First-principles data

product complex of the gas-phase ligand exchange Sc(N(CH3)2)3 + AlCl3 → Sc(N(CH3)2)2Cl + Al(N(CH3)2)Cl2, singlet; ωB97X-D3(BJ); entropy change from the isolated reactants at 298 K and 1 bar: -201.1 J/(mol K); r(N–Al) for the extra bond linking the two reactants: 1.91 Å; Mayer bond index of the additional N–Al bond joining the two reactants: 0.71; total Hirshfeld charge of the reactant 1 fragment: 0.33 e
gaseous SbH2(NiPr2), name: (diisopropylamido)dihydridoantimony; G0W0@ωB97X-D3(BJ)//ωB97X-D3(BJ) (remark: not checked against measurements); binding energy of occupied level 2, counted from the highest, with levels of like energy grouped: 9.2 eV; binding energy of occupied level 3, counted from the highest, with levels of like energy grouped: 11.3 eV; binding energy of occupied level 4, counted from the highest, with levels of like energy grouped: 11.8 eV; binding energy of occupied level 5, counted from the highest, with levels of like energy grouped: 11.9 eV; binding energy of occupied level 6, counted from the highest, with levels of like energy grouped: 12.1 eV; binding energy of occupied level 7, counted from the highest, with levels of like energy grouped: 12.7 eV
rhombohedral Sb2Te3 (R-3m), Li on Sb's site; hybrid DFT (HSE06) (remark: a further charge may be stable; this method missed its lab check); highest stable charge state: 0.00 e; minimum stable charge q_min: -2 e
YF3(010) with one added YF3 unit, reaction Y(acac)2* + F* + Hacac(g) → Y(acac)3* + HF(g) at the added Y atom (originally bonded to 6 F), 1.66 nm² cell; r2SCAN+rVV10 (remark: not checked against measurements); reaction energy of the ligand's uptake: 0.17 eV
zinc at a Σ3 (112)[1-10] symmetrical tilt grain boundary in face-centered cubic rhodium, substituting for Rh, 5.65 solute atoms per nm²; PBEsol + Landauer transport (remark: the same calculation in r2SCAN missed its lab check on pure metals' clean boundaries; may not be converged); increase in resistance-area product over the clean boundary: 0.158 fΩ m²; areal resistance: 0.543 fΩ m²; R̄: 55.5 %; ballistic Landauer conductance per unit area: 1.022 ×10¹⁵ S/m²
In-Ga-Zn oxide (amorphous, 1:3:6 metal atomic ratio), O atom (bonded to 1 In and 2 Ga; 3.26 Å from the defect) at an O vacancy with one H 2.9 Å away (charge -1; as H on metal; the missing O was bonded to 1 Ga and 3 Zn; the metals nearest to the vacant site are Zn at 1.7 Å, Ga at 1.7 Å, Zn at 1.7 Å, Zn at 2.6 Å and Zn at 2.9 Å); DFT (r2SCAN) (remark: such values missed their lab check; a learned potential made the glass; metals trap two of the electrons, and in HSE06 such forms are almost never as stable as charge +1); C_Q (e²qQ/h) of ¹⁷O: 4.97 MHz; electric field gradient asymmetry parameter: 0.18
amorphous gallium zinc oxide with an atomic Ga:Zn ratio of 1:1, Zn atom (neighbours O at 1.91, 2.07, 2.21 and 2.24 Å; H at 1.68 Å; nearest metal Zn at 2.64 Å; 1.68 Å from the defect) at interstitial H (charge -1; as H on metal; nearest metals Zn at 1.7 Å, Zn at 1.7 Å, Ga at 2.6 Å, Ga at 3.0 Å and Zn at 3.4 Å); LAK ΔSCF on r2SCAN geometries (remark: not checked against measurements; a learned potential made the glass; the structure isn't a minimum in HSE06; usually not the lowest form at this charge; without the cell's charged background, about 0.2 eV higher per unit of positive charge); Zn 2p BE shift vs. mean Zn BE of the defect-free film: 0.21 eV
α-SiO2(0001) (quartz) with 9.7 geminal Si–OH groups per nm², Si atom (in Cl5Si2; bonded to 3 Cl and Si) of the adsorbed product of the step O-H* + Si2Cl6 → O-Si(SiCl3)Cl2* + HCl (SiCl3 = trichlorosilyl), coverage 0.70 per nm²; r2SCAN on r2SCAN+rVV10 geometries (remark: the product may have lower forms); atoms-in-molecules (AIM) charge on Si in the ground state: 2.10 e; QTAIM charge of Si in the presence of the core hole, including the hole's charge: 1.37 e; increase in the adsorbate's Bader electron population with the core hole (an overestimate of the charge transfer): 0.08
Be-doped Si (Fd-3m, 7.7×10²⁰ cm⁻³, 1.56 at.% substitutional Be), periodic array of neutral dopants, at the undoped r2SCAN lattice, no spin-orbit coupling; HSE06 on r2SCAN geometries (remark: not checked against measurements); E_VBM − EF of the pure host at equal hole concentration with a homogeneous compensating background charge: 0.404 eV
cubic Ga3AlP4 (P-43m, no. 215), As_Ga, an ordered alloy; r2SCAN with HSE06 band edges; double donor level (+2/+1) above Ev: 0.72 eV; double donor level (+2/+1) below Ec: 1.57 eV; donor level (+1/0) above Ev: 1.19 eV; donor level (+1/0) below Ec: 1.09 eV
amorphous indium gallium oxide with an atomic In:Ga ratio of 2:1, O atom (bonded to 2 In and 1 Ga; 2.74 Å from the defect) at an O vacancy (charge +2; the missing O was bonded to 2 In and 1 Ga; nearest metals In at 2.2 Å, In at 2.2 Å, Ga at 2.9 Å, In at 3.1 Å and Ga at 3.2 Å); DFT (r2SCAN) (remark: such values missed their lab check; a learned potential made the glass); C_Q (e²qQ/h) of ¹⁷O: 5.22 MHz; electric field gradient asymmetry parameter: 0.55
rupture of the Si–N bond of Si(NHSiH3)(NH2)2-NHSiH3 (a molecular model of silicon nitride) by the HF2⁻ anion together with the NH4⁺ cation in water, 3 further explicit waters, etchant at 1 mol/L, its parts already together, associative path; LC-ωPBE-D3(BJ)/SMD//B3LYP-D4 (remark: this method missed its lab check; the change with temperature is unreliable; probably overstates the barrier, as another protonated group would leave first; ωB97M-V's Si-N barriers are far below those from measured etch rates); decadic logarithm of the Eyring–Polanyi rate per bond in s⁻¹ at 80 °C with the pre-formed etchant complex at 1 mol dm⁻³: 5.4
rutile TiO2 (P4_2/mnm, no. 136), Ta_Ti, charge 0, spin 1/2, about C2v symmetry, nucleus: Ti with 6 O at 1.92 to 2.00 Å, 3.56 Å from the atom with the most spin, mean of 2 alike; hybrid DFT (HSE06) (remark: hardly checked against measurements for such a metal; the defect's images may have set the spin's place; much of the isotropic part may be the PAW potential's error; the orbital term is left out, and may be large); A_iso(⁴⁷Ti): -2.52 MHz
interstitial-type O defect near the boundary of non-crystalline Al2O3 on non-crystalline InGaZnO4, 6.0 Å into the amorphous InGaZnO4 from interface 2, bonded to 2 O at charge +2, bonded to 1 Ga + 3 In + 1 Zn at charge -2; HISS (remark: one site in one model; includes a wider rearrangement of the stack; the defect moves or rebonds away from this site; not converged with the cell's size; the same calculation in HSE06 missed its lab check); defect level (+2/0) above EV of a-InGaZnO4: 1.69 eV; defect level (0/-2) above EV of a-InGaZnO4: 2.26 eV
capture of a free electron by vapor-phase WCl5(SH) with dissociation to WCl5⁻ + SH; CCSD(T)//ωB97X-D3(BJ) (remark: not checked against measurements; a large triples correction); 0 K thermochemical threshold energy: -2.04 eV
hydroxylated α-Al2O3(0001), with 15.3 bridging OH per nm², C atom (in a molecule with no bond to the surface; bonded to O and Co; one of 6 alike) of intact adsorbed dicobalt hexacarbonyl tert-butylacetylene, coverage 0.73 per nm²; r2SCAN ΔSCF on r2SCAN+rVV10 geometries (remark: not checked against measurements); initial-state part of the C 1s shift (relative to C bonded to O and Co in gaseous CCTBA, a mean over 6 such atoms): -0.22 eV